Computed values

We ran r2SCAN+U+rVV10 on Al3CuO9Si2 in Cm and found that its density is 3.54 g/cm³ and its energy above competing phases is 89 meV/atom.
We ran DFT-r2SCAN on Cs2Ge3Pt4Si in P-4m2 and found that its volume is 26.2 Å³ per atom.
We ran DFT-HSE06 on FeSbO4 in P2/c and found that its net moment is 0.00 μB per atom.
We ran DFT-r2SCAN on Yb2AlTaO6 in P21/c and found that its shear modulus is 101 GPa and its Young's modulus is 259 GPa.
When CsGaTe2 in C2/c is calculated with DFT-HSE06, the calculated least direct gap is 2.45 eV and the calculated band gap with spin-orbit coupling is 2.07 eV.
When Bi15F32O8Sb in P1 is calculated with r2SCAN+rVV10, the density is 8.68 g/cm³ and the cohesive energy is 4.04 eV/atom.
When a neutral missing O atom in lead cadmium ruthenium oxide (Pb3CdRu4O14) in R-3m (μ_O at the O-rich limit) is calculated with r2SCAN+U, the defect formation energy is 1.08 eV.
We ran DFT-r2SCAN on the (10-12) surface of barium hafnium tantalum oxide (Ba2HfTaO6) in P-3m1 and found that its work function is 1.66 eV.
When the GeHfSi (041) surface in Cmcm is calculated with DFT-r2SCAN, the surface energy is 1.33 J/m².
When Co8Mn4NbSb8Ta3 in R3m is calculated with DFT-r2SCAN, the volume is 17.1 Å³ per atom.
When Na7Nb8O24 in R3 is calculated with DFT-r2SCAN, the energy of formation is -2.68 eV per atom.
We ran DFT-r2SCAN on the Sr-Cu-Al compound SrCu2Al2 in I4/mmm and found that its shear modulus is 36 GPa and its Young's modulus is 92 GPa.
We ran r2SCANh on Mg8Nb7O24(HCO3) in Pm and found that its density is 3.74 g/cm³ and its energy above competing phases is 133 meV/atom.
We ran DFT-r2SCAN on the (113) surface of iridium platinum silicide (IrPt3Si2) in P-4m2 and found that its surface energy is 2.07 J/m².
When BiLi2O6Sb in P2/c is calculated with DFT-r2SCAN, the shear modulus is 55 GPa and the Young's modulus is 140 GPa.
When B6CP6Si in R3m is calculated with r2SCAN+rVV10, the energy of formation is -0.44 eV per atom.